DFT results

RbCdCO$_{3}$F (space group P-6c2) | DFT-r2SCAN (remark: signs depend on the cell's orientation) | piezoelectric modulus d$_{22}$ 0.5 pC/N
Ba$_{4}$SbPO (space group I4mm), positive charge carriers (holes) | r2SCAN with spin–orbit coupling (remark: The undoped crystal's own electrons and holes change the coefficient by 10 μV/K or more up to 10¹⁸ per cm³ at 900 K, and the second set's often at heavier doping and lower temperature too. Those values hang on the gap, and on giving electrons and holes the same relaxation time. r2SCAN usually makes a gap too narrow. HSE06 gives these bands a gap of 1.07 eV) | absolute Seebeck coefficient S(T = 600 K) at doping level N = 1e+18 cm⁻³ 498 μV K⁻¹ | absolute Seebeck coefficient S(T = 600 K) at doping level N = 1e+19 cm⁻³ 304 μV K⁻¹ | absolute Seebeck coefficient S(T = 600 K) at doping level N = 1e+20 cm⁻³ 144 μV K⁻¹ | absolute Seebeck coefficient S(T = 600 K) at doping level N = 1e+21 cm⁻³ 76 μV K⁻¹